Computed values

## CaRhZnGe2 (I-4m2, tetragonal)
DFT-r2SCAN results
resistivity–mean free path product along the worst axis: 14.8 ×10⁻¹⁶ Ω m²

## GdNiGe3 (Cmmm, orthorhombic)
DFT-r2SCAN results
resistivity–mean free path product along the worst axis: 62.3 ×10⁻¹⁶ Ω m²